Calculated properties

r²SCAN+U gives Fe₃(BO₃)F₃ in P6₃/m, #176 a rms displacement along one axis at 0 K (Fe) of 0.043 Å, a rms displacement along one axis at 0 K (B) of 0.052 Å, a rms displacement along one axis at 0 K (O) of 0.056 Å and a rms displacement along one axis at 0 K (F) of 0.063 Å.
r2SCAN predicts that RuZn₃ in I4/mmm, #139 has a rms displacement along one axis at 0 K (Ru) of 0.035 Å and a rms displacement along one axis at 0 K (Zn) of 0.042 Å.
r2SCAN gives Dy₃WO₆(BO₃) in P6₃, #173 a rms displacement along one axis at 0 K (Dy) of 0.031 Å, a rms displacement along one axis at 0 K (W) of 0.026 Å, a rms displacement along one axis at 0 K (B) of 0.051 Å and a rms displacement along one axis at 0 K (O) of 0.055 Å.
r2SCAN predicts that Mn5C2 in C2/c has a rms displacement along one axis at 0 K (Mn) of 0.040 Å and a rms displacement along one axis at 0 K (C) of 0.060 Å.
r2SCAN gives double perovskite Sr₂CdWO₆ in P2₁/c, #14 a rms displacement along one axis at 0 K (Sr) of 0.042 Å, a rms displacement along one axis at 0 K (Cd) of 0.036 Å, a rms displacement along one axis at 0 K (W) of 0.027 Å and a rms displacement along one axis at 0 K (O) of 0.060 Å.
r2SCAN gives D024 TiPd₃ in P6₃/mmc, #194 a rms displacement along one axis at 0 K (Ti) of 0.046 Å and a rms displacement along one axis at 0 K (Pd) of 0.035 Å.
r²SCAN+U predicts that Li₂MnBr₄ in Cmmm, #65 has a rms displacement along one axis at 0 K (Li) of 0.116 Å, a rms displacement along one axis at 0 K (Mn) of 0.054 Å and a rms displacement along one axis at 0 K (Br) of 0.051 Å.
r2SCAN predicts that LaIn3 in Pm-3m has a rms displacement along one axis at 0 K (La) of 0.035 Å and a rms displacement along one axis at 0 K (In) of 0.045 Å.